Crystal & Space group & Case & Method & Result \\
\hline
tetragonal Sr$_4$NBiO & I4mm & - & r²SCAN-L & electron effective mass 0.13 m0 \\
Ni3In & P63/mmc & - & PBEsol & density of states within about 0.2 eV of the Fermi energy 1.108 states/eV per atom; electron spin polarization in an energy window around E$_F$ -39.37 %; maximum site-projected spin moment 0.180 μB \\
tetragonal HfPdGa$_2$ & P4/mmm & - & SevenNet-0 (machine-learned potential) & ΔE$_f$ -0.57 eV/atom \\
rhombohedral Zr$_2$CO & R$\bar{3}$m & [0001] axis strained uniaxially by -1% & r2SCAN & 300 K lattice-scattering resistivity in the basal plane 12.90 uOhm cm; c-axis electron-phonon resistivity at 300 K 40.55 uOhm cm; total EPC strength λ 0.476; electron mean free path at 300 K 7.568 nm \\